NbRhSb in F-43m; r2SCAN meta-GGA; highest zone-centre line's slope with pressure 2.80 cm⁻¹ per GPa; highest zone-centre line's Grüneisen parameter 2.21; highest Raman-active line's slope with pressure 2.80 cm⁻¹ per GPa; least Grüneisen parameter of a zone-centre line above 50 cm⁻¹ 2.01; bulk modulus under hydrostatic pressure 163 GPa; highest vibration at Γ, without the longitudinal shift 207 cm⁻¹
YCr2B6 in Immm; r2SCAN meta-GGA; highest zone-centre line's slope with pressure 6.06 cm⁻¹ per GPa; highest zone-centre line's Grüneisen parameter 1.34; highest Raman-active line's slope with pressure 5.55 cm⁻¹ per GPa; least Grüneisen parameter of a zone-centre line above 50 cm⁻¹ 0.52; bulk modulus under hydrostatic pressure 202 GPa; highest vibration at Γ, without the longitudinal shift 912 cm⁻¹